When SnSi13 [R3, no. 146] is calculated with DFT (r2SCAN), the elastic constant C13 is 40.51 GPa, the elastic constant C33 is 193.5 GPa, the elastic constant C44 is 58.18 GPa, the ν_VRH is 0.216, the empirically estimated Vickers hardness is 9.656 GPa and the v_L (polycrystal) is 8.039 km s⁻¹. When Al2GaB2N5 [R3m, no. 160] (-1.2% uniaxial strain along [0001]) is calculated with DFT-PBE, the strain energy per atom is 2.351 meV/atom and the longitudinal stress in uniaxial tension (+) or compression (−) is -6.815 GPa. When GaInN2 [Cm, no. 8] is calculated with DFT-PBE, the V/N is 14.0 Å³ per atom. We ran DFT-PBEsol on SnGeO4 [Cmmm, no. 65] and found that its longest center-to-vertex distance in the Sn coordination polyhedron is 2.076 Å. We ran SevenNet-l3i5 (machine-learned potential) on a sheet of Sb2STe2 and found that its frequency of the lowest Γ-point optical mode (negative values denote imaginary frequencies) is 35.54 cm⁻¹. When beta-GaS [P63/mmc] (+1.5% uniaxial strain along [1-100], other dimensions held) is calculated with PBEsol+D3(BJ), the calculated E_g is 1.38 eV. In experiments on unstrained GaS (P63/mmc), the band gap is 2.5 eV. We ran r2SCAN+rVV10 on PbSiS4 [P-4m2] and found that its V/N is 23.8 Å³ per atom. When Ba2SnTiO6 [Fm-3m] is calculated with PET-OMat-S+D3(BJ) (machine-learned potential) (remark: without LO-TO splitting), the highest Γ-point phonon frequency is 732 cm⁻¹. When CdMg4O5 [I4/m, no. 87] is calculated with DFT-PBE, the mass density is 4.569 g/cc, the nearest-neighbor distance averaged over all atoms is 2.095 Å, the unit cell dimension a is 6.926 Å, the c-axis lattice parameter is 4.388 Å and the mean Cd-site bond distance (CN = 6) is 2.285 Å. When GaSbP2 [P-4m2, no. 115] (on the lattice of GaAlP2) is calculated with DFT-PBEsol, the D(E) averaged from about 0.2 eV below to about 0.2 eV above E_F is 0.583 states/eV per atom. We ran DFT (r2SCAN) on MoWO6 [Pmma, no. 51] and found that its E_form is -2.11 eV atom⁻¹. We ran DFT-PBEsol on GeAs2S2Te2 [I-4m2, no. 119] (on the lattice of GeSb2S2Te2) and found that its nearest-neighbor distance averaged over all atoms is 2.740 Å and its mean As-site bond distance (CN = 6) is 2.849 Å. We ran PBE0 on Sn2Pb3S2Se3 [R3m, no. 160] (remark: doubtful: the step to a band edge, which was taken from another method's bands, may not hold here) and found that its calculated lowest direct bandgap is 0.585 eV. When AlGaPAs [Pmc21] (at 1 GPa) is calculated with GFN1-xTB (tight binding), the V/N is 21.9 Å³ per atom. We ran r2SCAN+rVV10 on SnZnO2 [P4mm, no. 99] (at 2 GPa) and found that its effective mass of electrons is 0.46 m0. We ran MACE-MPA-0 (machine-learned potential) on matlockite-type SrFBr (+3.6% shear strain between [001] and [110]) (remark: doubtful: it relaxed to a cell whose proportions differ from the given one's by over 8%) and found that its strain energy per atom is 1.928 meV/atom and its τ_shear is 0.742 GPa.